{"formula": "Ti₅VGa₆ (001)", "sg": "Immm", "case": "5.8 Å slab", "xc": "BEEF-vdW", "work function φ [eV]": 4.22}
{"formula": "Pd7Cu4In", "sg": "P-1", "case": "(001) surface, 19.8 Å film", "xc": "optPBE-vdW", "work function φ [eV]": 5.12}
{"formula": "CoPt3", "sg": "I4/mmm", "case": "(100) surface, 7.6 Å film", "xc": "DFT (PBEsol)", "work function φ [eV]": 5.47}
{"formula": "Ni₃B (100)", "sg": "Cmcm", "case": "6.8 Å slab", "xc": "HSE06 hybrid DFT", "work function φ [eV]": 4.71}
{"formula": "Rb₃O₄F (100)", "sg": "I4/mmm", "case": "6.1 Å slab", "xc": "HSE06 hybrid DFT", "work function φ [eV]": 4.09}
{"formula": "La₂Ru₂Ga₂C", "case": "(100)-oriented slab, ~13 Å thick, indexed on the ordered crystal's axes, outermost Ga replaced by Si", "xc": "HSE06 hybrid DFT", "work function φ [eV]": 3.66}
{"formula": "Sc3CoGa3Sn2", "sg": "P-62m", "case": "(10-10) surface, 12.0 Å film", "xc": "DFT (PBEsol)", "work function φ [eV]": 3.87}
{"formula": "Mo₂Ru₅ (101̄1)", "sg": "R3̄m", "case": "9.3 Å slab", "xc": "EV93", "work function φ [eV]": 3.87}
{"formula": "Au₃In₂Sn (010)", "sg": "P2₁/m", "case": "7.7 Å slab", "xc": "MS-B86bl", "work function φ [eV]": 3.86}
{"formula": "Ti₆C₂O (001)", "sg": "P4₂/mnm", "case": "13.7 Å slab", "xc": "rMS-RPBEl", "work function φ [eV]": 2.99}
{"formula": "CrRh", "sg": "P4/mmm", "case": "(110) surface, 5.5 Å film", "xc": "r2SCAN+rVV10", "work function φ [eV]": 4.60}
{"formula": "NbMo₂Se₄Te₂", "case": "molybdenum-site tungsten (next to 6 Se) in a sheet, 1 of 6 replaced", "xc": "DFT-LDA", "remark": "doubtful: the cells may differ in a second way, such as a distortion that only some of them made, so their differences needn't come from the stated change", "work function φ [eV]": 5.48}